DFT results

Crystal	Space group	Functional	Remark	HSE06-calculated average altermagnetic (AM) splitting of opposite-spin bands [eV]
Cs2MgMn2Te4	P42/nnm	a study of an altermagnet's splitting in HSE06 (with r²SCAN's k-mesh correction)	from a coarse k-mesh	0.056